Computed values

Crystal  Symmetry  Functional  Result
monoclinic KZnMnBr5  C2/c, monoclinic  r2SCAN+U+rVV10 shifted to the HSE06 gap  refractive index extrapolated to infinite wavelength 1.84; high-frequency dielectric constant 3.39; optical constant n at 589 nm 1.88; optical birefringence (λ → ∞) 0.036; birefringence Δn at 589 nm 0.041; Abbe value 28
Na4MoO5  P-1  r2SCAN shifted to the HSE06 gap  refractive index extrapolated to infinite wavelength 1.88; high-frequency dielectric constant 3.54; optical constant n at 589 nm 1.94; optical birefringence (λ → ∞) 0.092; birefringence Δn at 589 nm 0.107; Abbe value 23
orthorhombic EuLuAgTe3  Cmcm, orthorhombic  r2SCAN+rVV10 shifted to the HSE06 gap  refractive index extrapolated to infinite wavelength 2.88; high-frequency dielectric constant 8.27; optical constant n at 589 nm 3.06; optical birefringence (λ → ∞) 0.071; birefringence Δn at 589 nm 0.092; direct absorption onset at α = 1 μm⁻¹ 1.45 eV
rhombohedral La3AcZr4O14  R-3m, rhombohedral  r2SCAN shifted to the HSE06 gap  refractive index extrapolated to infinite wavelength 2.03; high-frequency dielectric constant 4.11; optical constant n at 589 nm 2.06; optical birefringence (λ → ∞) 0.005; birefringence Δn at 589 nm 0.006; Abbe value 40
ZnMnSi2O6  C2/c  r2SCAN+U shifted to the HSE06 gap  refractive index extrapolated to infinite wavelength 1.69; high-frequency dielectric constant 2.87; optical constant n at 589 nm 1.71; optical birefringence (λ → ∞) 0.040; birefringence Δn at 589 nm 0.042; Abbe value 60
cubic ZnCoAl4O8  F-43m, cubic  r2SCAN+U shifted to the HSE06 gap  refractive index extrapolated to infinite wavelength 1.77; high-frequency dielectric constant 3.13; optical constant n at 589 nm 1.79; Abbe value 58; direct absorption onset at α = 1 μm⁻¹ 5.14 eV; calculated onset–gap separation (E_onset − E_gap) 0.17 eV
Cs2SrSn2Se4  C2/m  r2SCAN+rVV10 shifted to the HSE06 gap  refractive index extrapolated to infinite wavelength 2.66; high-frequency dielectric constant 7.06; optical constant n at 589 nm 3.49; optical birefringence (λ → ∞) 0.509; birefringence Δn at 589 nm 2.420; direct absorption onset at α = 1 μm⁻¹ 1.41 eV
Be2MnBr6  Ibam  r2SCAN+U+rVV10 shifted to the HSE06 gap  refractive index extrapolated to infinite wavelength 1.81; high-frequency dielectric constant 3.27; optical constant n at 589 nm 1.84; optical birefringence (λ → ∞) 0.026; birefringence Δn at 589 nm 0.026; Abbe value 36